| Formula | Symmetry | System | Theory | Remark | Result |
|---|---|---|---|---|---|
| witherite (BaCO3) | Pnma | F on O's site, site 8d at 0.08 0.04 0.82, in the growth that favours it most | r2SCAN with HSE06 band edges | - | formation energy with Fermi level at valence band top (charge +1) -1.18 eV |
| Lu₂Ge₂O₇ | P-1 | lutetium-site cobalt (Co(Lu)), most favourable growth environment for this defect, position 2i, (x, y, z) = (0.23, 0.45, 0.24) | r2SCAN with HSE06 band edges | further charges may be stable | formation energy with Fermi level at valence band top (charge +2) 0.81 eV |
| double perovskite Ba₂TmNbO₆ | - | barium-site lanthanum (La(Ba)), defect formation energy minimized over growth conditions | r2SCAN with HSE06 band edges | further charges may be stable | formation energy with Fermi level at valence band top (charge +1) -3.23 eV; formation energy with Fermi level at valence band top (charge 0) 0.88 eV |
| weberite Ca₂Sb₂O₇ | - | antimony-site cobalt (Co(Sb)), Wyckoff 4d, x = 0.25, y = 0.25, z = 0.75, most favourable chemical potentials for this defect | r2SCAN with HSE06 band edges | further charges may be stable | formation energy with Fermi level at valence band top (charge -3) 9.87 eV |
| Sr₂RhTaO₆ | I4/m | tantalum-site tungsten (W(Ta)), defect formation energy minimized over growth conditions | r2SCAN with HSE06 band edges | - | formation energy with Fermi level at valence band top (charge +1) -1.04 eV; formation energy with Fermi level at valence band top (charge 0) 1.29 eV; formation energy with Fermi level at valence band top (charge -1) 3.98 eV |
| ordered Mg₀.₁₂₅Cd₀.₈₇₅O | P3m1 | cadmium-on-magnesium antisite defect (Cd(Mg)), defect formation energy minimized over growth conditions | r2SCAN with HSE06 band edges | Its formation energy is below zero at every Fermi level, so either the crystal takes up this defect in bulk, or a competing phase that would limit it isn't listed | formation energy with Fermi level at valence band top (charge 0) -0.16 eV |
| BaMg₃TiN₄ | Cm | titanium-site niobium (Nb(Ti)), defect formation energy minimized over growth conditions | r2SCAN with HSE06 band edges | further charges may be stable | formation energy with Fermi level at valence band top (charge +1) -1.69 eV; formation energy with Fermi level at valence band top (charge 0) 1.10 eV; formation energy with Fermi level at valence band top (charge -1) 4.46 eV |
| Na₃SbO₃ | I-43m | interstitial oxygen (Oᵢ), defect formation energy minimized over growth conditions | r2SCAN with HSE06 band edges | - | formation energy with Fermi level at valence band top (charge +2) 1.42 eV |
| CsNbB₂O₆ | Pmn2₁ | cesium-site barium (Ba(Cs)), defect formation energy minimized over growth conditions | r2SCAN with HSE06 band edges | further charges may be stable | formation energy with Fermi level at valence band top (charge 0) 0.88 eV |
| Sr6CaHf(BO3)6 | R-3 | Nb on Hf's site, in the growth that favours it most | r2SCAN with HSE06 band edges | further charges may be stable | formation energy with Fermi level at valence band top (charge +1) -3.18 eV; formation energy with Fermi level at valence band top (charge 0) 0.46 eV; formation energy with Fermi level at valence band top (charge -1) 4.94 eV; formation energy with Fermi level at valence band top (charge -2) 10.18 eV |
| Sn(IO₃)₄ | P-1 | tin-site niobium (Nb(Sn)), chemical potentials set by the host's decomposition products | r2SCAN+rVV10 with HSE06 band edges | - | formation energy with Fermi level at valence band top (charge +1) -1.36 eV; formation energy with Fermi level at valence band top (charge 0) 1.78 eV; formation energy with Fermi level at valence band top (charge -1) 4.39 eV; formation energy with Fermi level at valence band top (charge -2) 7.82 eV; formation energy with Fermi level at valence band top (charge -3) 10.59 eV |
| fergusonite LuNbO4 | C2/c | W on Nb's site, in the growth that favours it most | r2SCAN with HSE06 band edges | - | formation energy with Fermi level at valence band top (charge +1) -3.54 eV; formation energy with Fermi level at valence band top (charge 0) 0.47 eV; formation energy with Fermi level at valence band top (charge -1) 5.21 eV |